{"formula": "tetragonal HfCo2B2", "sg": "#139", "case": "(100) face, 5.1 Å film", "xc": "HSE06", "calculated electronic band gap [eV]": 0.0}
{"formula": "tetragonal Ru2CoCuAl2", "sg": "#123", "case": "(101) face, 8.3 Å film", "xc": "HSE06", "calculated electronic band gap [eV]": 0.0}
{"formula": "AuCu2In4", "case": "slab model of the (100) surface, about 11 Å thick (on the ordered crystal's own axes)", "xc": "vdW-DF2", "calculated electronic band gap [eV]": 0.0}
{"formula": "tetragonal CaRuIrSi2", "sg": "#119", "case": "(100) face, 6.2 Å film", "xc": "HSE06", "calculated electronic band gap [eV]": 0.0}
{"formula": "tetragonal WPd5Cu4", "sg": "#123", "case": "(101) face, 11.0 Å film", "xc": "HISS", "calculated electronic band gap [eV]": 0.0}
{"formula": "orthorhombic LaYLu2O6", "sg": "#31", "xc": "HSE06", "calculated electronic band gap [eV]": 6.4}
{"formula": "fluorite CeO2", "case": "(311) face, 9.8 Å film", "experiment": "bulk CeO2 (Fm-3m): band gap = 3.2 eV (bulk)", "xc": "HISS", "calculated electronic band gap [eV]": 4.3}
{"formula": "Ca2W2N5", "sg": "C2/m", "xc": "HSE06", "calculated electronic band gap [eV]": 0.0}